Computed values

Sc4PSe3 in I4/mmm was studied in r2SCAN meta-GGA, where its calculated energy band gap equals 0.00 eV. Li2TlBiBr6 in R-3 was studied in HSE06 hybrid DFT, where its calculated energy band gap equals 3.50 eV. Within HSE06 hybrid DFT, NiSrN in Pnma is found to have a calculated energy band gap of 1.05 eV. FeCrV4 in C2/m was studied in r2SCAN meta-GGA, where its calculated energy band gap equals 0.00 eV. Within HSE06 hybrid DFT, NiNb2S6 in C2/m is found to have a calculated energy band gap of 0.00 eV. Ti2La2O5Se2 in C2/m was studied in HSE06 hybrid DFT, where its calculated energy band gap equals 1.66 eV. MnCuSrSe3 in P21/m was studied in HSE06 hybrid DFT, where its calculated energy band gap equals 0.00 eV. Within r2SCAN meta-GGA, GaNb4C2N in P-6m2 is found to have a calculated energy band gap of 0.00 eV. Y4HoN5 in I4/mmm was studied in HSE06 hybrid DFT (remark: 4f levels left out), where its calculated energy band gap equals 1.06 eV. Within r2SCAN meta-GGA, Sn5Sr in Immm is found to have a calculated energy band gap of 0.00 eV. MgYSr2 in P4mm was studied in r2SCAN meta-GGA, where its calculated energy band gap equals 0.00 eV. Within r2SCAN meta-GGA, Ag4IrMg5 in P4/mmm is found to have a calculated energy band gap of 0.00 eV. CoAgF6 in P-1 was studied in HSE06 hybrid DFT, where its calculated energy band gap equals 2.23 eV. Within r2SCAN meta-GGA, Cu6MgCa2 in P-3m1 is found to have a calculated energy band gap of 0.00 eV. BiF3 in P-3c1 was studied in HSE06 hybrid DFT, where its calculated energy band gap equals 6.86 eV. MgLaRbTe3 in Cmcm was studied in HSE06 hybrid DFT, where its calculated energy band gap equals 2.49 eV. Al2Fe6B in P-62m was studied in r2SCAN meta-GGA, where its calculated energy band gap equals 0.00 eV. Within r2SCAN+rVV10, C18H16N2PtS2 in Cc is found to have a calculated energy band gap of 2.14 eV. Within HSE06 hybrid DFT, Li2RbIBr2 in P21/m is found to have a calculated energy band gap of 5.36 eV. Within HSE06 hybrid DFT, Nb3MgBi6O18 in P1 is found to have a calculated energy band gap of 0.85 eV. Within HSE06 hybrid DFT, CaAl2Si2-type BaMg2As2 in P-3m1 is found to have a calculated energy band gap of 1.67 eV. Within r2SCAN+rVV10, UCsTe2 in P63/mmc is found to have a calculated energy band gap of 0.27 eV. La2NiGe in P21/m was studied in r2SCAN meta-GGA, where its calculated energy band gap equals 0.00 eV. Within r2SCAN meta-GGA, NbZr5C6 in C2/m is found to have a calculated energy band gap of 0.00 eV.